TiNbC in R3m, (11-20) face, 6.2-Å-thick slab by r²SCAN → average nearest-neighbor distance 2.082 Å, film thickness (nucleus to nucleus) 4.620 Å, minimum interatomic distance 2.025 Å
YZr3 in P6_3/mmc, (0001) face, 10.4-Å-thick slab by r²SCAN → average nearest-neighbor distance 3.073 Å, film thickness (nucleus to nucleus) 8.561 Å, minimum interatomic distance 2.999 Å
CoNi, film, in (001) orientation,, ~8 Å slab cut parallel to {10-11} of the hexagonal parent structure, with Ir occupying the outermost Co sites by GGA-PBEsol → average nearest-neighbor distance 2.412 Å, separation of the outermost nuclei along the surface normal 6.079 Å, nearest-neighbor distance between a substituted site and the rest of the film 2.400 Å
Sb2Te5 in C2/m, atomically thin sheet, 1L nanosheet by rVV10 → average nearest-neighbor distance 2.923 Å, separation of the outermost nuclei along the surface normal 4.431 Å, unit-cell edge length a 4.189 Å, b-axis length 19.28 Å
Na2HgSnSe4 in I-4, (1 0 0) face, 10.1-Å-thick slab by HSE → average nearest-neighbor distance 2.606 Å, film thickness (nucleus to nucleus) 10.22 Å, minimum interatomic distance 2.489 Å
Hf2Ta3, film, in (001) orientation,, around 9 Å thick, {433} surface in the parent cubic setting, substitutional Ti on the outermost Hf sites by GGA-PBEsol → average nearest-neighbor distance 2.701 Å, separation of the outermost nuclei along the surface normal 7.669 Å, nearest-neighbor distance between a substituted site and the rest of the film 2.740 Å
Sn2Si3C4Ge in Imm2, (0 1 0) face, 3.4-Å-thick slab by r²SCAN → average nearest-neighbor distance 1.918 Å, film thickness (nucleus to nucleus) 9.266 Å, minimum interatomic distance 1.770 Å
Hf3RhAu2Al3 in P-62m, (10-10) face, 17.3-Å-thick slab by r²SCAN → average nearest-neighbor distance 2.609 Å, film thickness (nucleus to nucleus) 15.82 Å, minimum interatomic distance 2.496 Å
Cu8Al, (100) film, about 8 Å thick ({110} on the underlying cubic axes), with Ag for the outermost Cu by GGA-PBEsol → average nearest-neighbor distance 2.515 Å, separation of the outermost nuclei along the surface normal 6.818 Å, nearest-neighbor distance between a substituted site and the rest of the film 2.627 Å
HfRuPtSi2 in I-4m2, (100) surface, 3.9 Å film by r²SCAN → average nearest-neighbor distance 2.351 Å, film thickness (nucleus to nucleus) 3.346 Å, minimum interatomic distance 2.305 Å
Hf2ZrNi in P4/mmm, (1 1 0) face, 8.9-Å-thick slab by r²SCAN → average nearest-neighbor distance 2.687 Å, film thickness (nucleus to nucleus) 6.674 Å, minimum interatomic distance 2.507 Å
PtPd8Sn2 in Immm, (001) surface, 11.8 Å film by r²SCAN → average nearest-neighbor distance 2.681 Å, film thickness (nucleus to nucleus) 10.23 Å, minimum interatomic distance 2.632 Å
Sc2Zr3N4 in P-3m1, (10-10) surface, 5.6 Å film by r²SCAN → average nearest-neighbor distance 2.090 Å, film thickness (nucleus to nucleus) 4.255 Å, minimum interatomic distance 2.020 Å
HgSbAs in R3m, (11-20) surface, 5.8 Å film by GGA-PBEsol → average nearest-neighbor distance 2.760 Å, film thickness (nucleus to nucleus) 4.433 Å, minimum interatomic distance 2.653 Å
Ga3Al3Sb2PAs3 in Cm, (0 1 0) face, 12.3-Å-thick slab by HSE → average nearest-neighbor distance 2.447 Å, film thickness (nucleus to nucleus) 11.09 Å, minimum interatomic distance 2.348 Å
Mg5Y in P4/mmm, (1 0 1) face, 6.7-Å-thick slab by r²SCAN → average nearest-neighbor distance 3.125 Å, film thickness (nucleus to nucleus) 5.253 Å, minimum interatomic distance 3.044 Å
HfTa4Si3 in I4/mcm, (100) surface, 10.0 Å film by r²SCAN → average nearest-neighbor distance 2.575 Å, film thickness (nucleus to nucleus) 9.057 Å, minimum interatomic distance 2.529 Å
PtPd4 in I4/m, (1 1 0) face, 8.7-Å-thick slab by r²SCAN → average nearest-neighbor distance 2.688 Å, film thickness (nucleus to nucleus) 7.609 Å, minimum interatomic distance 2.661 Å
HfTi2Si2 in P4/mbm, (1 0 1) face, 9.0-Å-thick slab by r²SCAN → average nearest-neighbor distance 2.540 Å, film thickness (nucleus to nucleus) 8.225 Å, minimum interatomic distance 2.387 Å
NbFeSe2 in P2_1/c, atomically thin sheet, 1L nanosheet by r2SCAN+D3(BJ) → average nearest-neighbor distance 2.469 Å, separation of the outermost nuclei along the surface normal 4.117 Å, unit-cell edge length a 6.150 Å, b-axis length 7.914 Å
MnIrCoAl in F-43m, (1 1 0) face, 10.3-Å-thick slab by GGA-PBEsol → average nearest-neighbor distance 2.474 Å, film thickness (nucleus to nucleus) 8.436 Å, minimum interatomic distance 2.374 Å
ZrNi3Zn2 in P-3m1, (10-10) surface, 3.6 Å film by r²SCAN → average nearest-neighbor distance 2.360 Å, film thickness (nucleus to nucleus) 2.596 Å, minimum interatomic distance 2.293 Å
PtPd3Te8 in P-3m1, (10-10) face, 3.5-Å-thick slab by r²SCAN → average nearest-neighbor distance 2.645 Å, film thickness (nucleus to nucleus) 1.672 Å, minimum interatomic distance 2.641 Å
In3Al2N2P3 in Imm2, (1 0 0) face, 3.8-Å-thick slab by HSE → average nearest-neighbor distance 2.146 Å, film thickness (nucleus to nucleus) 6.250 Å, minimum interatomic distance 1.779 Å
BaGa2Si2 in Cmcm, (1 1 0) face, 11.9-Å-thick slab by r²SCAN → average nearest-neighbor distance 2.590 Å, film thickness (nucleus to nucleus) 11.05 Å, minimum interatomic distance 2.347 Å
La3AlO in Cmcm, (1 0 0) face, 7.6-Å-thick slab by r²SCAN → average nearest-neighbor distance 2.562 Å, film thickness (nucleus to nucleus) 6.041 Å, minimum interatomic distance 2.412 Å
Cu2Ru3O8 in C2/m, (1 0 0) face, 9.4-Å-thick slab by r²SCAN → average nearest-neighbor distance 1.918 Å, film thickness (nucleus to nucleus) 7.856 Å, minimum interatomic distance 1.826 Å
Ta11Ru in Immm, (0 0 1) face, 20.6-Å-thick slab by r²SCAN → average nearest-neighbor distance 2.781 Å, film thickness (nucleus to nucleus) 18.38 Å, minimum interatomic distance 2.698 Å
RuPt in R-3m, (11-20) face, 4.1-Å-thick slab by r²SCAN → average nearest-neighbor distance 2.591 Å, film thickness (nucleus to nucleus) 2.704 Å, minimum interatomic distance 2.415 Å
BaRu2O8 in C2/m, (110) surface, 14.1 Å film by r²SCAN → average nearest-neighbor distance 1.816 Å, film thickness (nucleus to nucleus) 13.30 Å, minimum interatomic distance 1.709 Å
Mg2Ag2In, film, in (100) orientation,, slab thickness of about 8 Å, indexed in the ordered cell, Ag atoms nearest the surface replaced with Au by GGA-PBEsol → average nearest-neighbor distance 2.750 Å, separation of the outermost nuclei along the surface normal 6.050 Å, nearest-neighbor distance between a substituted site and the rest of the film 2.727 Å
zeta-V4C3, (10-11) face, 7.5-Å-thick slab by r²SCAN → average nearest-neighbor distance 1.950 Å, film thickness (nucleus to nucleus) 7.073 Å, minimum interatomic distance 1.879 Å